DFT results

1. monoclinic FePSe in P21/c, No. 14: DFT-r2SCAN formation energy -0.4 eV per atom
2. triclinic BaGa3SbO5 in P-1, No. 2: DFT-r2SCAN formation energy -2.0 eV per atom
3. triclinic CoMoF7 in P-1, No. 2: r²SCAN+U+rVV10 formation energy -2.5 eV per atom
4. monoclinic Ba5C2F2 in C2/m, No. 12: DFT-r2SCAN formation energy -1.3 eV per atom
5. rhombohedral Ti4V3N8 in R-3m, No. 166: DFT-r2SCAN formation energy -1.5 eV per atom
6. Ni2Rh2O5 in C2/m: r²SCAN+U formation energy -1.0 eV per atom
7. tetragonal KIrO4 in I41/a, No. 88: DFT-r2SCAN formation energy -0.9 eV per atom
8. triclinic BaRuI6 in P-1, No. 2: DFT-r2SCAN formation energy -0.8 eV per atom